Formula  Space group  System  Method  Remark  Result
tetragonal CaYS₂  P4/mmm  -  HSE06 hybrid DFT  -  density of states within about 0.4 eV of the Fermi level 0.244 states/eV per atom
tetragonal Ta₄MnP  P4/mcc  -  DFT-LDA  -  density of states within about 0.4 eV of the Fermi level 0.945 states/eV per atom
rhombohedral TaCoNiSi₃  R3m  -  r2SCAN meta-GGA  -  density of states within about 0.4 eV of the Fermi level 0.221 states/eV per atom
orthorhombic Cr₂Ru₃Rh₃Zn₄  Pmmm  2 + 2 superlattice  DFT (PBEsol)  doubtful  density of states within about 0.4 eV of the Fermi level 0.898 states/eV per atom; largest spin moment on one atom 1.938 μB
Hf3Pt2Ni  P21/m  -  DFT-LDA  -  density of states within about 0.4 eV of the Fermi level 0.706 states/eV per atom
rhombohedral Y₃Sc₃Zn₂N₂  R3̄m  2 + 2 superlattice  r2SCAN meta-GGA  -  density of states within about 0.4 eV of the Fermi level 0.670 states/eV per atom
orthorhombic Pd₃Se  Cmcm  -  DFT-LDA  -  density of states within about 0.4 eV of the Fermi level 0.590 states/eV per atom
orthorhombic MnCu₅  Amm2  -  DFT-LDA  not the ground state  density of states within about 0.4 eV of the Fermi level 0.475 states/eV per atom; spin polarisation near the Fermi level -30.83 %; largest spin moment on one atom 3.416 μB
BaSrIr2  Pmc21  -  DFT-LDA  -  density of states within about 0.4 eV of the Fermi level 0.552 states/eV per atom
cubic ZrMnCoPb  F4̄3m  -  DFT (PBEsol)  not the ground state  density of states within about 0.4 eV of the Fermi level 1.178 states/eV per atom; spin polarisation near the Fermi level -50.92 %; largest spin moment on one atom 2.877 μB
hexagonal SrMg₃Ag₂  P6/mmm  -  v2-sregTM  -  density of states within about 0.4 eV of the Fermi level 0.535 states/eV per atom
monoclinic AgCuAuI₂Br₂  C2  1 + 1 superlattice  WC  -  density of states within about 0.4 eV of the Fermi level 0.741 states/eV per atom
monoclinic Zn₂VSe₂S₂  C2  1 + 1 superlattice  r2SCAN meta-GGA  -  density of states within about 0.4 eV of the Fermi level 0.249 states/eV per atom; spin polarisation near the Fermi level 99.66 %; largest spin moment on one atom 1.174 μB
rhombohedral RbEuO₂  R3̄m  -  PBEsol+SOC  -  density of states within about 0.4 eV of the Fermi level 0.998 states/eV per atom; largest spin moment on one atom 5.999 μB; largest orbital moment on one atom, in size 1.118 μB
tetragonal Y₃PSbAs  P4/mmm  1 + 1 superlattice  MS1  doubtful: the k-mesh, or the interpolation on it, may be too coarse  density of states within about 0.4 eV of the Fermi level 0.096 states/eV per atom
tetragonal SrNiRuGe₂  I4̄m2  -  DFT-LDA  -  density of states within about 0.4 eV of the Fermi level 0.461 states/eV per atom
orthorhombic MgIrRuCoC  Pmm2  2 + 2 superlattice  DFT (PBEsol)  -  density of states within about 0.4 eV of the Fermi level 0.810 states/eV per atom; shear modulus (Hill average) 138.9 GPa; Young's modulus (Hill average) 350.2 GPa; Poisson's ratio (Hill average) 0.260; longitudinal speed of sound in a polycrystal 6.352 km/s; transverse speed of sound in a polycrystal 3.616 km/s
monoclinic HfZrInN  P2/c  2 + 2 superlattice  MS0  -  density of states within about 0.4 eV of the Fermi level 0.382 states/eV per atom
cubic SiTe₂  Pa3̄  -  DFT (PBEsol)  -  density of states within about 0.4 eV of the Fermi level 0.558 states/eV per atom
cubic Pd₃In  Pm3̄m  -  r2SCAN meta-GGA  -  density of states within about 0.4 eV of the Fermi level 0.716 states/eV per atom
orthorhombic CuNiAlB₂  Cmmm  1 + 1 superlattice  r2SCAN-L  -  density of states within about 0.4 eV of the Fermi level 0.281 states/eV per atom
orthorhombic Sr₂Ni₄GaGe  Pmm2  1 + 1 superlattice  DFT-LDA  doubtful: the average over energy may be far from the value at the Fermi level itself, and can even change the other way  density of states within about 0.4 eV of the Fermi level 0.505 states/eV per atom
tetragonal Zr₂CN  P4/mmm  1 + 1 superlattice  DFT (PBEsol)  -  density of states within about 0.4 eV of the Fermi level 0.255 states/eV per atom; shear modulus (Hill average) 184.5 GPa; Young's modulus (Hill average) 445.5 GPa; Poisson's ratio (Hill average) 0.207; longitudinal speed of sound in a polycrystal 8.419 km/s; transverse speed of sound in a polycrystal 5.115 km/s
monoclinic CaLaCu₂Si₂Ge₂  Cm  2 + 2 superlattice  HSE06 hybrid DFT  -  density of states within about 0.4 eV of the Fermi level 0.238 states/eV per atom